First-principles data

Q: What does LDA give for C8H4Sb2 in P21/c, #14 (remark: doubtful: it includes the strain energy of another functional's geometry)?
A: The formation enthalpy is 0.54 eV per atom.

Task: estimate the HSE06 result for Y3Sc3Al2N8 in R3m, #160 (+1.5% uniaxial strain along [1-100]).
Answer: cell volume per atom 11.8 Å³/atom

Q: What does r2SCAN give for Nb3V3Fe2 in Fmmm, #69 (Fmmm order with 50% unlike pairs)?
A: The cell volume per atom is 14.2 Å³/atom.

Task: estimate the r2SCAN+SOC result for NbRuFeIn in F-43m, #216 (remark: doubtful: the gap is so narrow that the bands may be crossed or inverted).
Answer: calculated smallest valence-to-conduction band gap at the same k-point 0.158 eV